| Crystal | Case | Functional | Remark | PL FWHM (0 K, hole capture, initial charge -1) [eV] |
|---|---|---|---|---|
| monoclinic HfO<sub>2</sub> | (Sn<sub>Hf</sub> + Ta<sub>Hf</sub>) complex, net spin 1 μB at charge 0 and 0 μB at charge -1 | DFT-HSE06 | one charge is never the lowest (negative U); the host also self-traps holes; such values missed their lab check | 0.58 |